| Crystal | Symmetry | Case | Functional | Remark | Result |
|---|---|---|---|---|---|
| Ag₃Co₂CuSn₂ | Amm2 | - | r2SCAN | doubtful | DOS within ~0.2 eV of E_F 0.432 states/eV per atom |
| RuSbBr6 | P-31m | on the lattice of RuIrBr6 | PBE+D3(BJ) | - | DOS within ~0.2 eV of E_F 0.710 states/eV per atom; spin polarization ratio near the Fermi energy -56.79 %; largest on-site spin moment 0.515 μB |
| platinum dialuminide (PtAl₂) | Fm-3m | using the PtIn₂ cell parameters | r2SCAN | - | DOS within ~0.2 eV of E_F 0.436 states/eV per atom; average band velocity magnitude at E_F 9.720 10⁵ m/s |
| Ge₂Ni₃PtSi₂ | Pm | [001] axis strained by -4.5%, remaining dimensions unchanged | PBE | - | DOS within ~0.2 eV of E_F 0.279 states/eV per atom; strain energy E_s 20.03 meV atom⁻¹; σ (uniaxial, tension positive) -10.64 GPa |
| germanium (Ge) | - | atomically thin sheet | GFN1-xTB (tight binding) | - | DOS within ~0.2 eV of E_F 0.080 states/eV per atom |
| ThCr2Si2-type Ir₂Si₂Y | - | - | PBE | - | DOS within ~0.2 eV of E_F 0.341 states/eV per atom |
| face-centered cubic barium | - | - | revTPSS | - | DOS within ~0.2 eV of E_F 1.702 states/eV per atom; average band velocity magnitude at E_F 2.465 10⁵ m/s; directionally averaged bare plasma frequency 2.568 eV; ρ_0λ averaged over transport directions 23.78 10⁻¹⁶ Ω m² |
| MnNi | R-3m | - | r2SCAN | doubtful | DOS within ~0.2 eV of E_F 1.556 states/eV per atom; average band velocity magnitude at E_F 2.911 10⁵ m/s |
| AlCoNi | F-43m | (001) biaxial strain, ε = -1.5% | vdW-DF-C09 | - | DOS within ~0.2 eV of E_F 1.558 states/eV per atom; average band velocity magnitude at E_F 1.628 10⁵ m/s; spin polarization ratio near the Fermi energy -65.56 %; largest on-site spin moment 0.654 μB |
| AsBi₃ | Cm | - | rVV10 | - | DOS within ~0.2 eV of E_F 0.274 states/eV per atom; average band velocity magnitude at E_F 7.064 10⁵ m/s |
| CaSi₂Tl₂ | P4mm | - | PBE | doubtful | DOS within ~0.2 eV of E_F 0.272 states/eV per atom |
| B₂C₂CoSc₃ | Imm2 | (010) in-plane biaxial strain of +1%, no out-of-plane cell relaxation | LDA | - | DOS within ~0.2 eV of E_F 0.659 states/eV per atom |
| AgIn2Sn2 | Fmm2 | at 4 GPa | PBEsol | - | DOS within ~0.2 eV of E_F 0.438 states/eV per atom |
| AlTaTi₂W₄ | P4/mmm | - | PBE | - | DOS within ~0.2 eV of E_F 1.203 states/eV per atom |
| Nb2Se5 | P2/m | at 2 GPa | LDA | - | DOS within ~0.2 eV of E_F 0.621 states/eV per atom |
| AlCLa₃ | Pm-3m | (001) biaxial strain, ε = +1.5% | PBE | - | DOS within ~0.2 eV of E_F 0.777 states/eV per atom; strain energy E_s 4.452 meV atom⁻¹; mean in-plane normal stress in the tension-positive convention 1.703 GPa |
| FeO₆RuTi₂ | R3 | - | WC | - | DOS within ~0.2 eV of E_F 0.534 states/eV per atom; spin polarization ratio near the Fermi energy -97.96 %; largest on-site spin moment 3.435 μB |
| CPb | R-3m | - | LDA | - | DOS within ~0.2 eV of E_F 0.338 states/eV per atom; average band velocity magnitude at E_F 7.718 10⁵ m/s |
| Al₃Co₃TiW | R-3m | - | LDA | - | DOS within ~0.2 eV of E_F 0.802 states/eV per atom; spin polarization ratio near the Fermi energy 18.68 %; largest on-site spin moment 0.286 μB |
| δ-Ga₃Ni₅ | - | +3% [100] uniaxial strain | revPBE | - | DOS within ~0.2 eV of E_F 0.454 states/eV per atom |
| CGe₂Si₂Ta | P3m1 | at p = 12 GPa | r2SCAN | doubtful: the cells may differ in a second way, such as a distortion that only some of them made, so their differences needn't come from the stated change | DOS within ~0.2 eV of E_F 0.275 states/eV per atom |
| TiWCr2C2 | P4mm | +1.5% uniaxial strain along [110] | LDA | - | DOS within ~0.2 eV of E_F 0.606 states/eV per atom |
| ordered AlAs₀.₂₅Sb₀.₇₅ | Cmmm | at p = 6 GPa | LAK | - | DOS within ~0.2 eV of E_F 0.405 states/eV per atom |
| Co₃Ge₂SiTi₃ | P-6 | (0001) biaxial strain, ε = -1% | revPBE | - | DOS within ~0.2 eV of E_F 0.722 states/eV per atom |